DFT results

GGA-PBEsol run on tetragonal ordered Ta₀.₂Nb₀.₈Mo (P4/mmm) (remark: doubtful) finished: N(E) within ~0.2 eV of E_F = 0.650 states/eV per atom
LDA run on hexagonal Sb (P6₃/mmc) finished: N(E) within ~0.2 eV of E_F = 0.658 states/eV per atom, average Fermi velocity = 11.30 10⁵ m/s
r²SCAN run on cubic As1 Ba4 S3 (Pm-3m) finished: N(E) within ~0.2 eV of E_F = 0.547 states/eV per atom
HSE03 run on tetragonal Al5 Co4 Mo1 (P4/mmm), -1.2% biaxial strain in the (001) plane finished: N(E) within ~0.2 eV of E_F = 0.365 states/eV per atom, energy relative to the unstrained structure = 4.397 meV per atom, average of the two in-plane principal stresses (tension taken as positive) = -4.721 GPa